DFT results

Q: What does r2SCAN give for Pb2H3Cl (P-3m1, no. 164) (on the lattice of Pb2H3Br)?
A: The median energy of the optical transitions is 4.404 eV.

Task: estimate the r2SCAN result for KIrTe2 (P-3m1, no. 164).
Answer: hole mass (harmonic mean over directions) 1.269 m_e, shear modulus (Hill average) 30.30 GPa, Young's modulus (Hill average) 75.86 GPa, elastic constant C11 117.4 GPa and elastic constant C12 37.81 GPa

Q: What does PBEsol give for Rb2NaTa3O9 (P-3m1, no. 164) (on the lattice of K2NaTa3O9)?
A: The bulk modulus is 221 GPa.

Task: estimate the HSE06 result for LuAgO2 (P63/mmc) (+1.12% shear strain between [0001] and [1-100]).
Answer: calculated smallest direct gap 4.004 eV, energy relative to the unstrained cell 0.082 meV/atom and shear stress 0.126 GPa

Task: estimate the optPBE-vdW result for NbHf2Te3SSe2 (Cm, no. 8).
Answer: formation energy -1.0 eV per atom

Q: What does rSCAN give for CoCu4Al7 (Cmm2, no. 35) (at 16 GPa)?
A: The density of states within about 0.4 eV of the Fermi level is 0.345 states/eV per atom.

Q: What does vdW-DF-cx give for Sr2TeCl2 (R-3m, no. 166) (on the lattice of Sr2TeBr2)?
A: The shear modulus (Hill average) is 10.15 GPa, the Young's modulus (Hill average) is 25.29 GPa, the elastic constant C11 is 49.01 GPa, the elastic constant C12 is 13.69 GPa and the elastic constant C13 is 8.55 GPa.

Q: What does v2-sregTM give for ScIrCo2 (P4/mmm, no. 123)?
A: The calculated band gap is 0.0 eV.

Task: estimate the LDA result for ferrous pyrophosphate (Fe2P2O7) (C2/m, no. 12) (+1% uniaxial strain along [010]).
Answer: largest spin moment on one atom 3.592 μB, energy relative to the unstrained cell 0.315 meV/atom and uniaxial stress, positive in tension 0.896 GPa

Q: What does PBEsol give for BiVCl6 (R-3) (+1% uniaxial strain along [0001])?
A: The density of states within about 0.2 eV of the Fermi level is 0.695 states/eV per atom, the spin polarisation near the Fermi level is 100 %, the largest spin moment on one atom is 1.805 μB, the energy relative to the unstrained cell is 0.272 meV/atom and the uniaxial stress, positive in tension is 0.383 GPa.

Task: estimate the PBEsol result for YNi4SnAl2 (R-3m, no. 166) (on the lattice of YNi4GaAl2).
Answer: elastic constant C33 146.4 GPa, elastic constant C44 60.12 GPa, Poisson's ratio (Hill average) 0.340, longitudinal speed of sound in a polycrystal 5.497 km/s, transverse speed of sound in a polycrystal 2.706 km/s and elastic Debye temperature 374.3 K

Task: estimate the LAK result for Ti2CoAl5 (C2/m, no. 12) (remark: doubtful: it includes the strain energy of another functional's geometry).
Answer: formation energy -0.2 eV per atom